{"compound": "Ca3La3AsP2S3", "space_group": "Cm", "method": "r²SCAN", "remark": "doubtful", "mean electron effective mass [electron masses]": 0.37}
{"compound": "NbLuYAsO₈", "space_group": "I-4m2, No. 119", "method": "PBEsol", "mean electron effective mass [electron masses]": 0.61}
{"compound": "NbHf₂Ag₂PO₁₀", "space_group": "C2, No. 5", "method": "r²SCAN", "mean electron effective mass [electron masses]": 0.51}
{"compound": "YLuAt6", "space_group": "Amm2", "method": "rVV10", "mean electron effective mass [electron masses]": 0.54}
{"compound": "Al₄GaSb₃As₂", "space_group": "R3m, No. 160", "method": "r²SCAN", "remark": "doubtful: the gap is so narrow that the bands may be inverted", "mean electron effective mass [electron masses]": 0.09}
{"compound": "Zn₃SnSSe₃", "space_group": "P3m1, No. 156", "method": "r²SCAN", "mean electron effective mass [electron masses]": 0.75}
{"compound": "KCs₃H₄", "space_group": "Cmmm, No. 65", "method": "AM05", "mean electron effective mass [electron masses]": 0.49}
{"compound": "AlGa₃Sb₂As₂", "space_group": "Fmm2, No. 42", "method": "r²SCAN", "mean electron effective mass [electron masses]": 0.14}
{"compound": "LiCsS", "space_group": "P4/nmm, No. 129", "method": "PBEsol", "remark": "doubtful", "mean electron effective mass [electron masses]": 0.62}
{"compound": "Ga₄Te₅S", "space_group": "Cm, No. 8", "method": "r²SCAN", "mean electron effective mass [electron masses]": 0.33}
{"compound": "AlGa₂AsSe₂S", "space_group": "Cm, No. 8", "method": "r²SCAN", "mean electron effective mass [electron masses]": 0.15}
{"compound": "TaRbSe₂", "space_group": "P-6m2, No. 187", "method": "SCAN", "remark": "doubtful", "mean electron effective mass [electron masses]": 0.58}